Ba₇Y₃O₂ (barium yttrium oxide) [Cmmm, No. 65] by r2SCAN => DOS near EF (about ±0.4 eV) 1.418 states/eV per atom
V4ZrS10 [P-3m1] by HSE06 => DOS near EF (about ±0.4 eV) 0.067 states/eV per atom, spin polarization near the Fermi level 47.92 %, maximum site-projected spin moment 1.233 μB
intermetallic NpZn₃ [Pm3̄m, No. 221] by PBEsol (remark: not the ground state) => DOS near EF (about ±0.4 eV) 2.326 states/eV per atom, G_VRH 21.40 GPa, Young's modulus E in the Hill approximation 58.62 GPa, maximum zone-centre vibrational frequency of the computational cell 158.8 cm-1, maximum site-projected spin moment 3.631 μB, ν_VRH 0.370
OsTe₂Br₁₂ [C2/m, No. 12] by optB88-vdW => DOS near EF (about ±0.4 eV) 0.337 states/eV per atom, spin polarization near the Fermi level -57.21 %, maximum site-projected spin moment 1.139 μB
intermetallic Hf₄MnGa [P4/mcc, No. 124] by HSE06 => DOS near EF (about ±0.4 eV) 0.710 states/eV per atom
LaCeCu2Si2 [P-6m2] by LDA => DOS near EF (about ±0.4 eV) 1.784 states/eV per atom, spin polarization near the Fermi level 21.52 %, maximum site-projected spin moment 0.312 μB
NdRh₆Ge₄ (neodymium rhodium germanide) [P6̄m2, No. 187], under 16 GPa pressure by AM05 => DOS near EF (about ±0.4 eV) 0.373 states/eV per atom
intermetallic Ta₄RuCo₇ [P2/m, No. 10], biaxially strained by -1.2% in the (001) plane by GAM => DOS near EF (about ±0.4 eV) 1.357 states/eV per atom, spin polarization near the Fermi level -22.44 %, maximum site-projected spin moment 1.129 μB
WSi2C3 [Cmc21] by PBEsol => DOS near EF (about ±0.4 eV) 0.234 states/eV per atom
NbW₂MoS₈ (niobium tungsten molybdenum sulfide) [P3m1, No. 156], under uniaxial strain of +1.2% in the [11̄00] direction by r2SCAN+rVV10 => DOS near EF (about ±0.4 eV) 0.195 states/eV per atom, strain energy Es 1.668 meV atom⁻¹, uniaxial stress σ (positive in tension) 2.451 GPa
ordered Al₄.₅In₁.₅N [P3̄m1, No. 164] by PBEsol => DOS near EF (about ±0.4 eV) 0.349 states/eV per atom
Sc₂Co₃Si (scandium cobalt silicide) [P6₃/mmc, No. 194] by HSE12s => DOS near EF (about ±0.4 eV) 0.373 states/eV per atom
intermetallic Ta₂WCo₉ [R3m, No. 160], biaxially strained by +1% in the (101̄0) plane by r2SCAN => DOS near EF (about ±0.4 eV) 0.843 states/eV per atom, strain energy Es 3.690 meV atom⁻¹, mean in-plane stress σ∥ (positive = tensile) 5.207 GPa
SnCd₂STe₂ [C2/m, No. 12] by HSE06 => DOS near EF (about ±0.4 eV) 0.090 states/eV per atom
HfTiVTa₂C₅ [Pm, No. 6], biaxially strained by +2.4% in the (001) plane by PBEsol => DOS near EF (about ±0.4 eV) 0.332 states/eV per atom, strain energy Es 21.10 meV atom⁻¹, mean in-plane stress σ∥ (positive = tensile) 12.86 GPa
Ni₉Al₂Si (nickel aluminum silicide) [P4/mmm, No. 123], under 1.5 GPa pressure by r2SCAN => DOS near EF (about ±0.4 eV) 0.887 states/eV per atom
intermetallic Co₄Zn [I4/m, No. 87], 120° spin-spiral state by PBEsol => DOS near EF (about ±0.4 eV) 2.014 states/eV per atom
intermetallic MnCo₂Al₃ [I4/mmm, No. 139] by revTPSS => DOS near EF (about ±0.4 eV) 0.608 states/eV per atom, spin polarization near the Fermi level -52.53 %, maximum site-projected spin moment 2.251 μB
Ba₃Nb₂SnO₉ (barium niobium tin oxide) [P3̄m1, No. 164], biaxially strained by +1% in the (101̄0) plane by r2SCAN => DOS near EF (about ±0.4 eV) 0.295 states/eV per atom, strain energy Es 2.448 meV atom⁻¹, mean in-plane stress σ∥ (positive = tensile) 3.058 GPa
Hf₃Nb₂Se₉Te [P3m1, No. 156], at the lattice parameters of Hf₃V₂Se₉Te by r2SCAN+rVV10 => DOS near EF (about ±0.4 eV) 0.318 states/eV per atom
CrPt5 [Pm] by HSE06 (remark: doubtful: this method may have relaxed the cell to another structure than the given one) => DOS near EF (about ±0.4 eV) 0.607 states/eV per atom, maximum site-projected spin moment 3.472 μB
intermetallic CoAuCu₄Sn₆ [P3̄m1, No. 164] by PBEsol => DOS near EF (about ±0.4 eV) 0.432 states/eV per atom
LuSe5 [Cmcm], -3% biaxial strain in the (010) plane by r2SCAN+D3(BJ) => DOS near EF (about ±0.4 eV) 0.373 states/eV per atom, strain energy Es 19.01 meV atom⁻¹, mean in-plane stress σ∥ (positive = tensile) -4.023 GPa
Mg₄La₄BiAs₃O₂ [Amm2, No. 38], at the lattice parameters of Mg₄La₄BiSb₃O₂ by PBEsol => DOS near EF (about ±0.4 eV) 0.490 states/eV per atom, G_VRH 36.83 GPa, Young's modulus E in the Hill approximation 88.48 GPa, ν_VRH 0.201, longitudinal sound velocity vl (polycrystalline) 4.141 km s⁻¹, vt (polycrystal) 2.532 km s⁻¹